First-principles data

DFT-r2SCAN predicts that the (100) surface of Ba2PbO3 (P-1) has an E_vac − E_VBM of 4.54 eV. DFT-r2SCAN predicts that the (30-1) face of monoclinic Mg2Si2As3P (C2) has an E_vac − E_VBM of 5.40 eV. r2SCAN+rVV10 gives the (001) face of monoclinic GdHfF7 (P21) an E_vac − E_VBM of 10.48 eV. DFT-r2SCAN predicts that the (010) surface of Ba(BrO3)2 (Fdd2) has an E_vac − E_VBM of 7.59 eV.